First-principles data

formula, space group, system, theory, ionization energy [eV]
monoclinic B3PAsSb, Cm, "(010) surface plane, film thickness 5.1 Å", HISS+SOC, 6.03